Simulation summary

BeGeN<sub>2</sub> (No. 115), temperature: 300
functional: Boltzmann equation in r²SCAN
isotropic average of the lattice thermal conductivity at 300 K at the r2SCAN level: 116.1 W/mK
lowest directional κ<sub>L</sub> at 300 K (r2SCAN, phonon BTE): 67.27 W/mK
anisotropy factor κ<sub>lat</sub>(max)/κ<sub>lat</sub>(min) at T = 300 K from the BTE with the r2SCAN meta-GGA: 2.09
average relative linewidth ⟨Γ/ω⟩ at 300 K from the r2SCAN phonon Boltzmann equation: 0.22 %
wave-like tunneling fraction of the lattice thermal conductivity at 300 K from the Boltzmann transport equation with r2SCAN: 0.06 %

tetragonal SiS2 (I-42d), temperature: 300
functional: Boltzmann equation in r²SCAN
isotropic average of the lattice thermal conductivity at 300 K at the r2SCAN level: 14.5 W/mK
lowest directional κ<sub>L</sub> at 300 K (r2SCAN, phonon BTE): 13.46 W/mK
anisotropy factor κ<sub>lat</sub>(max)/κ<sub>lat</sub>(min) at T = 300 K from the BTE with the r2SCAN meta-GGA: 1.23
average relative linewidth ⟨Γ/ω⟩ at 300 K from the r2SCAN phonon Boltzmann equation: 0.54 %
wave-like tunneling fraction of the lattice thermal conductivity at 300 K from the Boltzmann transport equation with r2SCAN: 0.85 %

Fe<sub>2</sub>Ga<sub>3</sub>N<sub>5</sub> (No. 44), temperature: 300
functional: Boltzmann equation in r²SCAN
remark: without scattering by spins
isotropic average of the lattice thermal conductivity at 300 K at the r2SCAN level: 101.3 W/mK
lowest directional κ<sub>L</sub> at 300 K (r2SCAN, phonon BTE): 77.98 W/mK
anisotropy factor κ<sub>lat</sub>(max)/κ<sub>lat</sub>(min) at T = 300 K from the BTE with the r2SCAN meta-GGA: 1.56

SrMnO<sub>3</sub> (No. 221), temperature: 300
functional: Boltzmann equation in r²SCAN
remark: without scattering by spins
isotropic average of the lattice thermal conductivity at 300 K at the r2SCAN level: 9.84 W/mK
lowest directional κ<sub>L</sub> at 300 K (r2SCAN, phonon BTE): 9.84 W/mK
anisotropy factor κ<sub>lat</sub>(max)/κ<sub>lat</sub>(min) at T = 300 K from the BTE with the r2SCAN meta-GGA: 1.00

Mg3Zn3Mn2Mo7ON14 (P3m1)
functional: Boltzmann equation in r²SCAN
remark: without scattering by spins
isotropic average of the lattice thermal conductivity at 300 K at the r2SCAN level: 17.7 W/mK

majindeite (Mg<sub>2</sub>Mo<sub>3</sub>O<sub>8</sub>), temperature: 300
functional: Boltzmann equation in r²SCAN
isotropic average of the lattice thermal conductivity at 300 K at the r2SCAN level: 19.0 W/mK
lowest directional κ<sub>L</sub> at 300 K (r2SCAN, phonon BTE): 12.12 W/mK
anisotropy factor κ<sub>lat</sub>(max)/κ<sub>lat</sub>(min) at T = 300 K from the BTE with the r2SCAN meta-GGA: 1.85
average relative linewidth ⟨Γ/ω⟩ at 300 K from the r2SCAN phonon Boltzmann equation: 0.80 %
wave-like tunneling fraction of the lattice thermal conductivity at 300 K from the Boltzmann transport equation with r2SCAN: 2.00 %

BeSnP<sub>2</sub> (No. 115), temperature: 300
functional: Boltzmann equation in r²SCAN
isotropic average of the lattice thermal conductivity at 300 K at the r2SCAN level: 44.1 W/mK
lowest directional κ<sub>L</sub> at 300 K (r2SCAN, phonon BTE): 29.75 W/mK
anisotropy factor κ<sub>lat</sub>(max)/κ<sub>lat</sub>(min) at T = 300 K from the BTE with the r2SCAN meta-GGA: 1.72
average relative linewidth ⟨Γ/ω⟩ at 300 K from the r2SCAN phonon Boltzmann equation: 0.41 %
wave-like tunneling fraction of the lattice thermal conductivity at 300 K from the Boltzmann transport equation with r2SCAN: 0.07 %

SnGe<sub>4</sub>Si<sub>3</sub> (No. 121), temperature: 300
functional: Boltzmann equation in r²SCAN
isotropic average of the lattice thermal conductivity at 300 K at the r2SCAN level: 38.1 W/mK
lowest directional κ<sub>L</sub> at 300 K (r2SCAN, phonon BTE): 32.45 W/mK
anisotropy factor κ<sub>lat</sub>(max)/κ<sub>lat</sub>(min) at T = 300 K from the BTE with the r2SCAN meta-GGA: 1.26
average relative linewidth ⟨Γ/ω⟩ at 300 K from the r2SCAN phonon Boltzmann equation: 0.28 %
wave-like tunneling fraction of the lattice thermal conductivity at 300 K from the Boltzmann transport equation with r2SCAN: 0.24 %

Bi<sub>2</sub>P<sub>3</sub>N<sub>7</sub> (No. 113), temperature: 300
functional: Boltzmann equation in r²SCAN
isotropic average of the lattice thermal conductivity at 300 K at the r2SCAN level: 3.59 W/mK
lowest directional κ<sub>L</sub> at 300 K (r2SCAN, phonon BTE): 2.47 W/mK
anisotropy factor κ<sub>lat</sub>(max)/κ<sub>lat</sub>(min) at T = 300 K from the BTE with the r2SCAN meta-GGA: 1.68
r2SCAN average phonon linewidth-to-frequency ratio at 300 K: 1.5 %
wave-like tunneling fraction of the lattice thermal conductivity at 300 K from the Boltzmann transport equation with r2SCAN: 14.81 %

Ir<sub>3</sub>AlGe<sub>3</sub> (No. 92), temperature: 300
functional: Boltzmann equation in r²SCAN
isotropic average of the lattice thermal conductivity at 300 K at the r2SCAN level: 2.74 W/mK
lowest directional κ<sub>L</sub> at 300 K (r2SCAN, phonon BTE): 2.45 W/mK
anisotropy factor κ<sub>lat</sub>(max)/κ<sub>lat</sub>(min) at T = 300 K from the BTE with the r2SCAN meta-GGA: 1.18
r2SCAN average phonon linewidth-to-frequency ratio at 300 K: 1.9 %
wave-like tunneling fraction of the lattice thermal conductivity at 300 K from the Boltzmann transport equation with r2SCAN: 10.30 %

LaSmO2Te (I4mm), temperature: 300
functional: Boltzmann equation in r²SCAN
isotropic average of the lattice thermal conductivity at 300 K at the r2SCAN level: 6.9 W/mK
lowest directional κ<sub>L</sub> at 300 K (r2SCAN, phonon BTE): 3.26 W/mK
anisotropy factor κ<sub>lat</sub>(max)/κ<sub>lat</sub>(min) at T = 300 K from the BTE with the r2SCAN meta-GGA: 2.69
average relative linewidth ⟨Γ/ω⟩ at 300 K from the r2SCAN phonon Boltzmann equation: 1.50 %
wave-like tunneling fraction of the lattice thermal conductivity at 300 K from the Boltzmann transport equation with r2SCAN: 1.82 %

YFe<sub>3</sub>IrAs<sub>12</sub> (No. 148), temperature: 300
functional: Boltzmann equation in r²SCAN
isotropic average of the lattice thermal conductivity at 300 K at the r2SCAN level: 1.51 W/mK
lowest directional κ<sub>L</sub> at 300 K (r2SCAN, phonon BTE): 1.45 W/mK
anisotropy factor κ<sub>lat</sub>(max)/κ<sub>lat</sub>(min) at T = 300 K from the BTE with the r2SCAN meta-GGA: 1.14
average relative linewidth ⟨Γ/ω⟩ at 300 K from the r2SCAN phonon Boltzmann equation: 2.58 %
wave-like tunneling fraction of the lattice thermal conductivity at 300 K from the Boltzmann transport equation with r2SCAN: 17.89 %

Al<sub>2</sub>SiTe (No. 122), temperature: 300
functional: Boltzmann equation in r²SCAN
isotropic average of the lattice thermal conductivity at 300 K at the r2SCAN level: 15.7 W/mK
lowest directional κ<sub>L</sub> at 300 K (r2SCAN, phonon BTE): 14.78 W/mK
anisotropy factor κ<sub>lat</sub>(max)/κ<sub>lat</sub>(min) at T = 300 K from the BTE with the r2SCAN meta-GGA: 1.09
average relative linewidth ⟨Γ/ω⟩ at 300 K from the r2SCAN phonon Boltzmann equation: 0.70 %
wave-like tunneling fraction of the lattice thermal conductivity at 300 K from the Boltzmann transport equation with r2SCAN: 1.00 %

CdGa<sub>4</sub>ON<sub>4</sub> (No. 160), temperature: 300
functional: Boltzmann equation in r²SCAN
isotropic average of the lattice thermal conductivity at 300 K at the r2SCAN level: 50.7 W/mK
lowest directional κ<sub>L</sub> at 300 K (r2SCAN, phonon BTE): 17.67 W/mK
anisotropy factor κ<sub>lat</sub>(max)/κ<sub>lat</sub>(min) at T = 300 K from the BTE with the r2SCAN meta-GGA: 3.80
average relative linewidth ⟨Γ/ω⟩ at 300 K from the r2SCAN phonon Boltzmann equation: 0.36 %
wave-like tunneling fraction of the lattice thermal conductivity at 300 K from the Boltzmann transport equation with r2SCAN: 0.18 %

Cs2TlCuVTe4 (P212121), temperature: 300
functional: Boltzmann equation in r²SCAN
remark: without scattering by spins
isotropic average of the lattice thermal conductivity at 300 K at the r2SCAN level: 0.25 W/mK
lowest directional κ<sub>L</sub> at 300 K (r2SCAN, phonon BTE): 0.19 W/mK
anisotropy factor κ<sub>lat</sub>(max)/κ<sub>lat</sub>(min) at T = 300 K from the BTE with the r2SCAN meta-GGA: 1.82

AcOF (No. 216), temperature: 300
functional: Boltzmann equation in r²SCAN
isotropic average of the lattice thermal conductivity at 300 K at the r2SCAN level: 12.2 W/mK
lowest directional κ<sub>L</sub> at 300 K (r2SCAN, phonon BTE): 12.19 W/mK
anisotropy factor κ<sub>lat</sub>(max)/κ<sub>lat</sub>(min) at T = 300 K from the BTE with the r2SCAN meta-GGA: 1.00
average relative linewidth ⟨Γ/ω⟩ at 300 K from the r2SCAN phonon Boltzmann equation: 1.87 %
wave-like tunneling fraction of the lattice thermal conductivity at 300 K from the Boltzmann transport equation with r2SCAN: 1.20 %